## WV2B6 [No. 191], neutral W on the vanadium site, 27-atom cell
r2SCAN meta-GGA results
average outward relaxation of the first-neighbor shell around the defect: 0.031 angstrom
maximum host-atom displacement Δr_max: 0.036 angstrom

## NbTaHf [No. 156]
DFT (PBEsol) results
elastic stiffness c13: 108.5 GPa
elastic stiffness c33: 243.9 GPa
elastic stiffness c44: 49.09 GPa
Voigt-Reuss-Hill Poisson ratio ν_VRH: 0.364
aggregate compressional wave velocity V_P: 4.074 km s⁻¹
isotropic aggregate V_S: 1.886 km s⁻¹

## AlInTe3 [No. 14]
DFT (PBEsol) results
electron effective mass: 0.62 mₑ

## La2NiAl4Ge2 [I4/mmm], (100) surface, 4.2 Å film
HSE06 hybrid DFT results
remark: doubtful: it includes the strain energy of another functional's geometry
surface energy σ: 1.17 J m⁻²